Calculated properties

Task: estimate the harmonic transition-state theory on r2SCAN+rVV10//rev-vdW-DF2 result for the reaction TiF* → Ti* + F* on N/Ti-terminated TiN(100) (remark: the same calculation in rev-vdW-DF2 missed its lab check on barriers).
Answer: log10 of the forward rate constant in s⁻¹ at 200 °C -0.8, log10 of the forward rate constant in s⁻¹ at 300 °C 1.5, log10 of the forward rate constant in s⁻¹ at 400 °C 3.1 and log10 of the reverse rate coefficient in s⁻¹ per surface site at 300 °C, for unit coverages of the reacting species 11.6